DFT results

Q: What does r²SCAN+rVV10 give for triclinic Au2Br3Se (No. 2)?
A: The exfoliation energy is 19.0 meV/Å², the exfoliation energy is 98 meV/atom and the layer ionisation energy is 6.58 eV.

Task: estimate the r²SCAN+rVV10 result for hexagonal Se2W (No. 187).
Answer: exfoliation energy 20.3 meV/Å², exfoliation energy 64 meV/atom, exfoliation energy from a better stacking 22.9 meV/Å² and layer ionisation energy 5.35 eV

Task: estimate the r²SCAN+rVV10 result for monoclinic O5PuSe (No. 11).
Answer: exfoliation energy 21.6 meV/Å², exfoliation energy 60 meV/atom and layer ionisation energy 7.26 eV

Task: estimate the r²SCAN+rVV10 result for trigonal O8Re2Zn (No. 164).
Answer: exfoliation energy 27.6 meV/Å², exfoliation energy 71 meV/atom and layer ionisation energy 9.16 eV

Q: What does r²SCAN+rVV10 give for tetragonal Ba2O4Ta (No. 139)?
A: The exfoliation energy is 33.8 meV/Å², the exfoliation energy is 76 meV/atom, the layer states at Fermi level is 0.26 per eV per atom, the layer work function is 2.80 eV and the layer net moment is 0.50 μB per formula unit.

Task: estimate the r²SCAN+rVV10 result for trigonal GeI2 (No. 164).
Answer: exfoliation energy 13.5 meV/Å², exfoliation energy 70 meV/atom and layer ionisation energy 6.01 eV

Task: estimate the r²SCAN+rVV10 result for orthorhombic RuTaTe4 (No. 31).
Answer: exfoliation energy 23.6 meV/Å², exfoliation energy 92 meV/atom, layer states at Fermi level 0.27 per eV per atom, layer work function 4.83 eV and layer thickness between outermost nuclei 4.10 Å

Q: What does r²SCAN+rVV10 give for rhombohedral S3Sb2 (No. 166)?
A: The exfoliation energy is 18.0 meV/Å², the exfoliation energy is 47 meV/atom and the layer ionisation energy is 5.97 eV.